First-principles data

r²SCAN run on Ti2FeRh (Fm-3m, No. 225) finished: density of states at the Fermi energy = 0.59 per eV per atom
r²SCAN run on Th6CoTl2 (P-62m) finished: density of states at the Fermi energy = 1.06 per eV per atom
r²SCAN run on Sr2Pd4Ge3Sb (P-4m2, No. 115) finished: density of states at the Fermi energy = 0.45 per eV per atom
r²SCAN run on Ca3Ag2Ge (P-3m1, No. 164) finished: density of states at the Fermi energy = 0.33 per eV per atom